triclinic Si2GeN4 [P1, triclinic] (uniaxial [010] strain of +1%) was studied in GGA-PBEsol, where its longest N bond length in the first coordination shell equals 1.865 angstrom and its average strain perpendicular to the loading direction equals -0.251 %.
monoclinic hafnium niobium nitride Hf5NbN6 [C2/m, monoclinic] (uniaxial [100] strain of +2%) was studied in GGA-PBEsol, where its longest N bond length in the first coordination shell equals 2.303 angstrom and its average strain perpendicular to the loading direction equals -0.497 %.